Cu2MnSiSe4 (space group I-42m) by r2SCAN+rVV10 -> formation energy -0.5 eV/atom
Ba2ZnGe3 (space group P6/mmm) by r²SCAN -> formation energy -0.6 eV/atom
ZnMnF4 (space group Cmmm) by r2SCAN+U -> formation energy -2.8 eV/atom
VNiB (space group Pnma) by r²SCAN -> formation energy -0.6 eV/atom